{"compound": "Cu2NiAl3", "space_group": "P4/mmm", "method": "r2SCAN", "intrinsic resistivity at 300 K [μΩ-cm]": 7.0}
{"compound": "V2Cu2C", "space_group": "R-3m", "system": "on the lattice of V2Pd2C", "method": "PBEsol", "intrinsic resistivity at 300 K [μΩ-cm]": 51.9}
{"compound": "BaAuGe3", "space_group": "I4mm", "method": "PBEsol", "intrinsic resistivity at 300 K [μΩ-cm]": 17.5}
{"compound": "LaScS2", "space_group": "R3m", "system": "on the lattice of LaYS2", "method": "PBEsol", "intrinsic resistivity at 300 K [μΩ-cm]": 35.0}
{"compound": "ordered TiAgIn0.5Ga0.5", "space_group": "P-6m2", "method": "PBEsol", "intrinsic resistivity at 300 K [μΩ-cm]": 42.7}
{"compound": "ScTiMo4", "space_group": "F-43m", "method": "PBEsol", "intrinsic resistivity at 300 K [μΩ-cm]": 17.4}
{"compound": "Y2Rh2In", "space_group": "Immm", "method": "r2SCAN", "intrinsic resistivity at 300 K [μΩ-cm]": 36.4}
{"compound": "SrZnSi", "space_group": "I41md", "method": "PBEsol", "intrinsic resistivity at 300 K [μΩ-cm]": 67.5}